Computed values

V2CSe2 (space group P-3m1, #164) by r²SCAN+rVV10 -> modulus of rigidity (G) 47.7 GPa, E 116 GPa, Poisson's ratio 0.22, volumetric mass density 6.06 g/cc, K 53.5 GPa, universal anisotropy factor AU 4.5